1. O4 Ti1 Zr1 in Cmmm, +1.5% strain applied along the [001] axis: DFT (LDA) a-axis lattice constant 6.547 Å, b 6.625 Å, c-axis lattice parameter 3.132 Å, density 4.965 g cm⁻³, average nearest-neighbor distance 1.972 Å, shortest Zr–neighbor distance in the first coordination shell 2.065 Å [experimental value: unstrained O4 Ti1 Zr1 (orthorhombic, Pbcn): density 5.15 g/cm³ (theoretical density from unit cell)]
2. Nb1 Si4 Ta1 Ti2 in Pmmm, pressure: 16 GPa: DFT-r2SCAN a-axis lattice constant 3.485 Å, b 4.309 Å, c-axis lattice parameter 7.387 Å, density 7.214 g cm⁻³, average nearest-neighbor distance 2.519 Å